Simulation summary

Formula & Case & Method & Remark & ΔE$_B$(Ga 2p) with respect to the pristine-film Ga average [eV] \\
\hline
a-InGaZnO$_4$ model prepared by cooling at 3 K/ps & Ga atom (with a share of the trapped electrons; neighbours O at 1.86, 1.91 and 1.93 Å; nearest metal Zn at 2.54 Å; 1.45 Å from the defect) at an O vacancy (charge 0; the missing O was bonded to 1 In, 1 Ga and 2 Zn; nearest metals Ga at 1.5 Å, Zn at 1.5 Å, In at 2.2 Å, Zn at 2.5 Å and Zn at 3.6 Å) & HSE06 ΔSCF on r2SCAN geometries & not checked against measurements; a learned potential made the glass & -0.52 \\